Calculated properties

DFT-PBEsol predicts that a neutral missing aluminum atom (site 1 of 2) in InAl3NAs3 (No. 8) (cell size N_atoms = 32) has a largest shift of a host atom of 0.425 Å.
DFT-PBEsol predicts that a neutral antimony interstitial in Ga3PAsSb (No. 44) (cell size N_atoms = 30) has a largest shift of a host atom of 1.371 Å.